DFT results

HSE06 gives Sn_Ga + H near the interface of amorphous HfO$_2$ on amorphous InGaZnO$_4$ (d$_{int}$ = 6.2 Å (in a-InGaZnO$_4$, from interface #1)) (remark: one site in one model) a total spin magnetic moment (q = +2) of 0.00 μB.

ωB97M-V/SMD//B3LYP-D4 predicts that the aqueous cleavage of the Si-H bond of Si(OSiH3)3-H (a cluster model of silicon's native oxide) by HF2⁻ with NH4⁺ (3 further explicit waters, etchant at 1 mol/L, its parts already together, associative path) (remark: this method missed its lab check) has a largest free energy barrier at 25 °C measured from the reactants or any preceding minimum of 78.7 kJ/mol and a base-10 logarithm of the per-bond Eyring rate in s⁻¹ at 25 °C and a pre-associated etchant concentration of 1 mol L⁻¹ of -1.0.